{"compound": "Ce3S4", "space_group": "I-43d", "method": "r2SCAN", "avg. Bader charge (Ce) [e]": 1.76, "avg. Bader charge (S) [e]": -1.32}
{"compound": "ordered Rb0.75Na0.25F", "space_group": "I4/mmm", "method": "r2SCAN", "avg. Bader charge (Rb) [e]": 0.88, "avg. Bader charge (Na) [e]": 0.91, "avg. Bader charge (F) [e]": -0.89}
{"compound": "C16H16CdO10S", "space_group": "C2", "method": "r2SCAN+rVV10", "avg. Bader charge (Cd) [e]": 1.40, "avg. Bader charge (H) [e]": 0.23, "avg. Bader charge (C) [e]": 0.31, "avg. Bader charge (O) [e]": -1.27, "avg. Bader charge (S) [e]": 2.67}
{"compound": "K3NaU2Te6", "space_group": "C2/m", "method": "r2SCAN+rVV10", "avg. Bader charge (K) [e]": 0.79, "avg. Bader charge (Na) [e]": 0.85, "avg. Bader charge (U) [e]": 1.79, "avg. Bader charge (Te) [e]": -1.13}
{"compound": "Rb2ScSe3", "space_group": "Cmcm", "method": "r2SCAN+rVV10", "avg. Bader charge (Rb) [e]": 0.81, "avg. Bader charge (Sc) [e]": 1.72, "avg. Bader charge (Se) [e]": -1.11}
{"compound": "HfNi2ZnAl4", "space_group": "I4/mmm", "method": "r2SCAN", "avg. Bader charge (Hf) [e]": 1.01, "avg. Bader charge (Ni) [e]": -2.30, "avg. Bader charge (Zn) [e]": -0.73, "avg. Bader charge (Al) [e]": 1.08}
{"compound": "C7H7LaN2O8", "space_group": "P-1", "method": "r2SCAN+rVV10", "avg. Bader charge (La) [e]": 2.31, "avg. Bader charge (C) [e]": 1.08, "avg. Bader charge (O) [e]": -1.27, "avg. Bader charge (N) [e]": -1.29, "avg. Bader charge (H) [e]": 0.41}
{"compound": "K4Cd2PbSn", "space_group": "Amm2", "method": "r2SCAN", "avg. Bader charge (K) [e]": 0.73, "avg. Bader charge (Cd) [e]": -0.30, "avg. Bader charge (Pb) [e]": -1.15, "avg. Bader charge (Sn) [e]": -1.16}
{"compound": "NiRh2Pt6", "space_group": "C2/m", "method": "r2SCAN", "avg. Bader charge (Ni) [e]": 0.52, "avg. Bader charge (Rh) [e]": 0.17, "avg. Bader charge (Pt) [e]": -0.14}
{"compound": "CdZnTe2", "space_group": "Cm", "method": "r2SCAN+rVV10", "avg. Bader charge (Cd) [e]": 0.59, "avg. Bader charge (Zn) [e]": 0.62, "avg. Bader charge (Te) [e]": -0.61}
{"compound": "Rb3PaU3Te8", "space_group": "R-3m", "method": "r2SCAN+rVV10", "avg. Bader charge (Rb) [e]": 0.79, "avg. Bader charge (Pa) [e]": 1.91, "avg. Bader charge (U) [e]": 1.72, "avg. Bader charge (Te) [e]": -1.18}
{"compound": "Sc2SnTe", "space_group": "I41/amd", "method": "r2SCAN+rVV10", "avg. Bader charge (Sc) [e]": 1.53, "avg. Bader charge (Sn) [e]": -1.69, "avg. Bader charge (Te) [e]": -1.38}
{"compound": "SrGa2PaI8", "space_group": "P2/m", "method": "r2SCAN+rVV10", "avg. Bader charge (Sr) [e]": 1.55, "avg. Bader charge (Ga) [e]": 0.59, "avg. Bader charge (Pa) [e]": 2.09, "avg. Bader charge (I) [e]": -0.60}
{"compound": "KLiZrCl6", "space_group": "P-31c", "method": "r2SCAN+rVV10", "avg. Bader charge (K) [e]": 0.88, "avg. Bader charge (Li) [e]": 0.91, "avg. Bader charge (Zr) [e]": 2.47, "avg. Bader charge (Cl) [e]": -0.71}
{"compound": "YVB4", "space_group": "Pbam", "method": "r2SCAN", "avg. Bader charge (Y) [e]": 1.73, "avg. Bader charge (V) [e]": 1.13, "avg. Bader charge (B) [e]": -0.72}
{"compound": "C14 TaCo2", "space_group": "P63/mmc", "method": "r2SCAN", "avg. Bader charge (Ta) [e]": 0.92, "avg. Bader charge (Co) [e]": -0.46}
{"compound": "Ba3Sc2ZrO9", "space_group": "P-3m1", "method": "r2SCAN", "avg. Bader charge (Ba) [e]": 1.58, "avg. Bader charge (Sc) [e]": 2.09, "avg. Bader charge (Zr) [e]": 2.62, "avg. Bader charge (O) [e]": -1.28}
{"compound": "Li2SbPO2F6", "space_group": "P1", "method": "r2SCAN", "avg. Bader charge (Li) [e]": 0.92, "avg. Bader charge (Sb) [e]": 2.20, "avg. Bader charge (P) [e]": 3.91, "avg. Bader charge (O) [e]": -1.56, "avg. Bader charge (F) [e]": -0.80}
{"compound": "Mn2VAl", "space_group": "P4/mmm", "method": "r2SCAN", "avg. Bader charge (Mn) [e]": -0.49, "avg. Bader charge (V) [e]": 0.57, "avg. Bader charge (Al) [e]": 0.42}
{"compound": "Sr8Pd2Au", "space_group": "C2/m", "method": "r2SCAN", "avg. Bader charge (Sr) [e]": 0.94, "avg. Bader charge (Pd) [e]": -2.51, "avg. Bader charge (Au) [e]": -2.48}
{"compound": "Sr2PtCuN", "space_group": "P4/mmm", "method": "r2SCAN", "avg. Bader charge (Sr) [e]": 1.40, "avg. Bader charge (Pt) [e]": -1.46, "avg. Bader charge (Cu) [e]": 0.25, "avg. Bader charge (N) [e]": -1.60}
{"compound": "SrCu7O12", "space_group": "Im-3", "method": "r2SCAN", "avg. Bader charge (Sr) [e]": 1.61, "avg. Bader charge (Cu) [e]": 1.40, "avg. Bader charge (O) [e]": -0.95}
{"compound": "Y2MgPt3Ga4", "space_group": "P-4m2", "method": "r2SCAN", "avg. Bader charge (Y) [e]": 1.80, "avg. Bader charge (Mg) [e]": 1.55, "avg. Bader charge (Pt) [e]": -1.73, "avg. Bader charge (Ga) [e]": 0.01}
{"compound": "TiTa3Cr8", "space_group": "R3m", "method": "r2SCAN", "avg. Bader charge (Ti) [e]": 1.35, "avg. Bader charge (Ta) [e]": 0.67, "avg. Bader charge (Cr) [e]": -0.42}